Simulation summary

HfIrCu (Cmcm, No. 63) | HSE | lowest q = 0 optical phonon frequency ν_opt (minus sign if imaginary) 82.83 1/cm
Sc2Pd3Pt (R-3m, No. 166), lattice parameters set to Sc2Co3Pt values | LAK | density of states within about 0.2 eV of the Fermi energy 0.592 states/eV per atom